First-principles data

Crystal & Symmetry & Case & Functional & Remark & Surface energy per unit area [J/m²] \\
\hline
Sc3ZnGa2 (010) & Cmcm, no. 63 & - & r2SCAN & - & 1.13 \\
ordered Tl3Hg0.125Zn0.875Cl5 (110) & I-4m2, no. 119 & - & r2SCAN & - & 0.15 \\
Ni3PtSi4 (012) & P21/m, no. 11 & no spin & r2SCAN & - & 1.56 \\
Pt7Ge & Fm-3m & (110) surface & r2SCAN & - & 1.58 \\
ScRhSi2 (211) & Pnma, no. 62 & - & r2SCAN & - & 1.63 \\
K3BiO3 & I-43m & (210) surface & r2SCAN & - & 0.29 \\
monoclinic FeAsO4 (11-2) & P21/c, no. 14 & - & r²SCAN+U & perhaps lowered by a distortion & 0.76 \\
Zr2MoSi2 (221) & P4/mbm, no. 127 & - & r2SCAN & - & 2.31 \\